Calculated properties

Calculations on the Cu-S complex (substitutional Cu and off-center substitutional S on two Al sites) in Al (space group No. 225) (108-atom host supercell) with r2SCAN meta-GGA yield a distance between the copper and sulfur atoms in the most energetically favorable arrangement found of 2.34 Å.